First-principles data

compound, symmetry, case, theory, remark, result
interstitial C near the interface of nitrided SiO₂ on 4H-SiC(112̄0), -, "within the a-SiO₂ film, 5.3 Å away from interface no. 2, (1 O, 1 Si)-coordinated at net charge +2, (1 O, 2 Si)-coordinated at net charge -1", HISS, one site in one model; shallow levels aren't counted; includes a wider rearrangement of the stack, stable charge with the Fermi level at the VBM of 4H-SiC 2 e; stable charge with the Fermi level at the CBM of 4H-SiC 0.00 e
zincite (zinc(II) oxide), -, "complex formed by Cu replacing Zn and S replacing O, charge +2, spin 1/2, about C1 symmetry, nucleus: S with 1 O at 1.65 Å, 1 Cu at 2.18 Å and 2 Zn at 2.38 to 2.41 Å, part of the defect, 2.18 Å from the atom with the most spin", DFT-HSE06, -, quadrupole coupling eQVzz/h of ³³S -46.1 MHz; field-gradient asymmetry η 0.51; net spin on the atom (in its Voronoi cell) 0.184 electrons; net s spin on the atom (in its PAW sphere) 0.011 electrons; net p spin on the atom (in its PAW sphere) 0.127 electrons; net d spin on the atom (in its PAW sphere) -0.001 electrons
gaseous HfH2Cl2, -, name: dichlorodihydridohafnium, binary-encounter-Bethe (BEB) theory on G0W0 levels//ωB97X-D3(BJ), not checked against measurements, total electron-impact ionization cross section at 100 eV 11.3 Å²; total electron-impact ionization cross section at 200 eV 8.69 Å²; total electron-impact ionization cross section at 500 eV 4.98 Å²; total electron-impact ionization cross section at 1000 eV 2.99 Å²
HF-modified a-InGaZnO₄ (6.0 HF per nm² added to the bare surface), -, "recoil ejection of F from the surface, outward kick perpendicular to the surface on the F atom (1 F-Zn plus 1 F-In surface bonds, 0.38 Å below the top atom), 1.16 nm² supercell at 0 K, one trajectory after 6.129 eV recoil", r²SCAN molecular dynamics, the fragment may still share charge with the slab where its flight was stopped; a learned potential made the glass, rise of the F (at 6.98 fs) 0.54 Å; rise of the F (at 14.68 fs) 1.07 Å; rise of the F (at 21.92 fs) 1.51 Å; rise of the F (at 30.92 fs) 2.00 Å; rise of the F (at 41.42 fs) 2.51 Å; rise of the F (at 53.42 fs) 3.04 Å
amorphous HfF4, -, "ligand transfer F* + SiCl(CH3)3 → Cl* + SiF(CH3)3, which hands Cl to a top Hf atom (originally bonded to 6 F), 1.39 nm² cell", RPBE//r²SCAN+rVV10, not checked against measurements; one site of one small amorphous model, "adsorption energy before reaction (negative if bound) 0.07 eV; reaction energy (from the separated reactants to the separated products) -0.01 eV; reaction energy (from the separated reactants to the adsorbed products, before desorption) 0.13 eV; desorption energy of the gaseous product -0.14 eV"
gaseous Ta(SiH3)(CO)4, -, -, PBE0-D3(BJ)//ωB97X-D3(BJ), -, energy of the triplet relative to the singlet 50.4 kJ/mol
OH-terminated α-cristobalite SiO₂(101) with 4.9 single Si-OH groups per nm², -, "band of the antisymmetric Si-N stretch of N bonded to two C and Si (mixed with the symmetric N-C stretch of CH3 bonded to N; one mode per cell) at the reacting site after the step O-SiMe3* + SiH(NMe2)3 → O-SiH(NMe2)2* + SiMe3(NMe2) (earlier: SiMe3(NMe2) binds at O-H and loses NMe2 as HNMe2), 1.6 nm² surface cell", r²SCAN+rVV10, the product may have lower forms, mean length of the stretching bonds 1.718 Å; Cartesian force constant between the bond's two atoms (along the bond) 21.4 eV/Å²
tungsten mononitride, Pm3̄m, Cl at a vacancy trap on the W sublattice, r²SCAN+rVV10 on rescaled r²SCAN geometries, "not checked against measurements; the lowest interstitial has a host atom off its site, which may take a high barrier to reach; in the undisturbed crystal it would dissolve less, bind to vacancies much more strongly and perhaps move faster", log10 of the vacancies per host atom needed to trap half of the Cl (100 °C) -55.7; log10 of the vacancies per host atom needed to trap half of the Cl (400 °C) -31.0; log10 of the vacancies per host atom needed to trap half of the Cl (800 °C) -19.6
In-Zn-O in the amorphous phase (In:Zn at. ratio 5:1), -, "O atom (bonded to 4 In; 2.44 Å from the defect) at an O vacancy holding two H (charge 0; as two H on metals; the missing O was bonded to 3 In; nearest metals In at 2.0 Å, In at 2.3 Å, In at 2.5 Å, Zn at 2.9 Å and In at 3.4 Å)", DFT-r2SCAN, not checked against measurements; a learned potential made the glass; with the core hole its sign may differ, initial-state O 1s binding-energy shift (relative to its element's mean in the defect-free film) 0.37 eV; initial-state O 1s binding-energy shift (relative to the same atom without the defect) -0.10 eV
the aqueous cleavage of the Si-N bond of Si(OH)3-NHSiH3 (a cluster model of silicon nitride) by F⁻, -, "4 further explicit waters, etchant at 1 mol/L, an alternative to the lowest path found, associative path", ωB97M-V/C-PCM//B3LYP-D4, this method missed its lab check; ωB97M-V's Si-N barriers are far below those from measured etch rates, Gibbs energy barrier at 25 °C (largest rise from the reactants or any minimum reached first) 59.0 kJ/mol
wurtzite InN, P63mc, "Hf on In's site, charge +1, no free-carrier scattering, averaged over directions", r²SCAN + T-matrix and Boltzmann transport, this method missed its lab check on dopants that give free carriers; the defect's scattering is probably a little low, lattice thermal conductivity at 300 K (1e17 defects/cm³) 118 W/(m K); lattice thermal conductivity at 300 K (1e18 defects/cm³) 117 W/(m K); lattice thermal conductivity at 300 K (1e19 defects/cm³) 114 W/(m K); lattice thermal conductivity at 300 K (1e20 defects/cm³) 93.4 W/(m K); lattice thermal conductivity at 300 K (1e21 defects/cm³) 43.1 W/(m K)
"O-covered Ir(111) (0.25 ML, fcc sites, 2×2)", -, "Cl atom (in Cl4Nb; bonded to Nb, and to Ir of the surface; Cl-Nb 2.52 Å, Cl-surface Ir 2.42 Å; one of 2 alike) of reacted NbCl5 (split into Cl4Nb (on Ir and O) and Cl (on Ir)), at a coverage of 0.98/nm²", RPBE ΔSCF on r²SCAN+rVV10 geometries, not checked against measurements; other products may be lower, "core-level Cl 2p3/2 binding-energy shift (relative to Cl bonded to Nb in gaseous NbCl5, a mean over 5 such atoms, after adding the adsorbate-free surface's work function) -2.09 eV"